We ran transition-state theory on rev-vdW-DF2//r2SCAN+rVV10 (no better than guessing on published processes) on the initial uptake of triisobutylaluminium with no inhibitor on bare Cu(111) as against amorphous SiO2 with 4.1 × 10¹⁴ OH/cm² (gas-phase precursor at a pressure of 10 Pa) (remark: this method missed its lab check on sticking probabilities; first steps on ideal surfaces, not a film's selectivity; one patch of a glass that a learned potential made; the slab has a lower form; this approach missed its lab check on selectivity; uptake on Cu(111) may be too high) and found that its base-10 logarithm of the uptake rate on Cu(111) relative to SiO2 at 150 °C is 0.0 and its base-10 logarithm of the uptake rate on Cu(111) relative to SiO2 at 250 °C is -0.5.